Computed values

| Compound | Symmetry | Functional | Result |
|---|---|---|---|
| AuLa₄Se₃ | P2/c | r2SCAN+rVV10 | Drude plasma energy ħΩ_p 1.92 eV; rms band velocity at the Fermi level 2.32 ×10⁵ m/s; λ × ρ0 33.1 ×10⁻¹⁶ Ω m²; lowest plasma frequency ωp 1.55 eV; Drude plasma energy (maximum over directions) 2.28 eV; product of bulk resistivity and mean free path (ρ0λ) along the optimal axis 24.5 ×10⁻¹⁶ Ω m² |
| AlCr₃ | Pm3̄n | r²SCAN | smallest chromium–chromium separation d_min 2.44 angstrom; NN Cr–Al separation 2.73 angstrom |